1. amorphous InGaZnO$_4$ with a low mass density of 5.24 g cm⁻³, O atom (bonded to 2 Ga and 1 Zn at 1.83 to 1.96 Å), non-defective cell, melt-quench realization 1: DFT-r2SCAN (remark: such values missed their lab check; a learned potential made the glass) C_Q (e²qQ/h) of ¹⁷O 5.13 MHz, asymmetry parameter η of the electric field gradient tensor 0.71
2. amorphous In-Ga-Zn-O (In:Ga:Zn = 2:1:1), O atom (bonded to 3 In; 3.85 Å from the defect) at an O vacancy (charge 0; the missing O was bonded to 2 In and 1 Ga; nearest metals In at 1.6 Å, In at 1.8 Å, In at 2.7 Å, Ga at 2.8 Å and Ga at 3.4 Å): LAK on r²SCAN geometries (remark: such values missed their lab check; a learned potential made the glass) C_Q (e²qQ/h) of ¹⁷O 3.26 MHz
3. amorphous In-Ga-Zn-O (In:Ga:Zn = 4:2:3), O atom (bonded to 2 In and 1 Ga; 3.76 Å from the defect) at an O vacancy holding one H (charge -1; as H on metal; the missing O was bonded to 1 In, 1 Ga and 1 Zn; nearest metals Zn at 1.8 Å, In at 1.8 Å, In at 2.8 Å, In at 2.9 Å and Ga at 3.1 Å): HSE06 on r²SCAN geometries (remark: such values missed their lab check; a learned potential made the glass; metals trap two of the electrons, and in HSE06 such forms are almost never as stable as charge +1) C_Q (e²qQ/h) of ¹⁷O 6.39 MHz